Calculated properties

According to RPBE-D3//r²SCAN+rVV10, WCl5/bixbyite-In2O3(111) (clean surface) (coverage 0.56 per nm², reacted: split into WCl4 (on In and O) and Cl (on In), 1 W-Cl bond opened) (remark: not checked against measurements; other products may be lower) has a reactive adsorption energy relative to the gas-phase molecule (negative = exothermic) of -2.92 eV.

At the rev-vdW-DF2//r²SCAN+rVV10 level, SF6 on an initially clean (111) surface of Cu2O (coverage 0.81 per nm², reacted: split into SF3 (unbound) and 3 × F (on Cu), 3 S-F bonds opened) (remark: not checked against measurements; other products may be lower) shows a reactive adsorption energy relative to the gas-phase molecule (negative = exothermic) of -2.47 eV.

At the rev-vdW-DF2//r²SCAN+rVV10 level, hydroxylated MgO(111) carrying 13.1 bridging OH per square nanometre, with adsorbed CF2 (coverage 1.09 per nm², reacted: split into CHOF (with OH from the surface, unbound) and F (on Mg), 1 C-F bond opened) (remark: not checked against measurements; other products may be lower) shows a reactive adsorption energy relative to the gas-phase molecule (negative = exothermic) of -2.41 eV.

At the ωB97M-V//r²SCAN+rVV10 level, EtOH adsorbed on bare amorphous Al2O3 (coverage 0.90 per nm², reacted: split into C2H5O (on Al) and H (on O), 1 O-H bond opened) (remark: not checked against measurements; one small patch, and a learned potential made the glass; other products may be lower) shows a reactive adsorption energy relative to the gas-phase molecule (negative = exothermic) of -2.20 eV.

At the r²SCAN+rVV10 level, SF6 adsorbed on the clean Ni(111) surface (coverage 1.20 per nm², reacted: split into SF3 (on Ni) and 3 × F (on Ni), 3 S-F bonds opened) (remark: this method missed its lab check; other products may be lower) shows a reactive adsorption energy relative to the gas-phase molecule (negative = exothermic) of -3.65 eV.

According to HSE06-D3//r²SCAN+rVV10, the SiH3Cl/monoclinic ZrO2(-111) adsorption system, bare surface (coverage 0.75 per nm², reacted: split into SiH3 (on O) and Cl (on Zr), 1 Si-Cl bond opened) (remark: not checked against measurements; other products may be lower) has a reactive adsorption energy relative to the gas-phase molecule (negative = exothermic) of -2.43 eV.

At the HSE06-D3//r²SCAN+rVV10 level, SiH3(NiPr2) adsorbed on bare GaN(10-10) (coverage 1.01 per nm², reacted: split into SiC6H16N (on Ga and N) and H (on Ga), 1 Si-H bond opened) (remark: not checked against measurements; other products may be lower) shows a reactive adsorption energy relative to the gas-phase molecule (negative = exothermic) of -3.48 eV.

At the rev-vdW-DF2//r²SCAN+rVV10 level, O3 on the GaAs(100)-(2×2):As-S dimer surface (coverage 0.78 per nm², reacted: split into 3 × O (on As and Ga), 2 O-O bonds opened) (remark: not checked against measurements; other products may be lower) shows a reactive adsorption energy relative to the gas-phase molecule (negative = exothermic) of -6.95 eV.

According to rev-vdW-DF2, BCl3 adsorbed on the clean Nb(110) surface (coverage 0.81 per nm², reacted: split into BCl (on Nb) and 2 × Cl (on Nb), 2 B-Cl bonds opened) (remark: the same calculation in r2SCAN+rVV10 missed its lab check; other products may be lower) has a reactive adsorption energy relative to the gas-phase molecule (negative = exothermic) of -4.72 eV.

According to rev-vdW-DF2//r²SCAN+rVV10, SiHCl3 on the fluorinated (111) surface of bixbyite Y2O3 carrying 3.1 bridging F atoms per nm² (coverage 0.52 per nm², reacted: split into SiHCl2 (on O and Y) and Cl (on Y), 1 Si-Cl bond opened) (remark: not checked against measurements; other products may be lower) has a reactive adsorption energy relative to the gas-phase molecule (negative = exothermic) of -2.82 eV.

At the HSE06-D3//r²SCAN+rVV10 level, acetic acid adsorbed on bare Ge(111), with adatoms and rest atoms (2×2) (coverage 0.60 per nm², reacted: 1 of its O on 1 Ge, 1 of its C on 1 Ge, inserted into a surface bond, and in the surface 1 Ge-Ge bond opened) (remark: the same calculation in r2SCAN+rVV10 missed its lab check; other products may be lower) shows a reactive adsorption energy relative to the gas-phase molecule (negative = exothermic) of -0.50 eV.

According to rev-vdW-DF2//r²SCAN+rVV10, F2 adsorbed on hydroxylated m-HfO2(001), 7.6 bridging OH nm⁻² (coverage 0.95 per nm², reacted: split into 2 × F (on Hf), 1 F-F bond opened) (remark: not checked against measurements; other products may be lower) has a reactive adsorption energy relative to the gas-phase molecule (negative = exothermic) of -3.90 eV.